## thermal ALD MoSi₂ (substrate: hexagonal MoSi₂(101̄1), termination: Si, pulse order: MoF₅, SiH₃N(CH₃)₂), doses: 10 Pa for 2 s then 100 Pa for 10 s, with 5 s purges
a mean-field microkinetic model on optB88-vdW//rev-vdW-DF2 (worse than guessing on published processes) results
remark: this model missed its lab check; saturation is unsure, as dense layers rebuild the surface; self-limited growth, off the film's composition
net Mo growth per cycle (200 °C): 0.18 atoms/nm²
net Si growth per cycle (200 °C): 0.00 atoms/nm²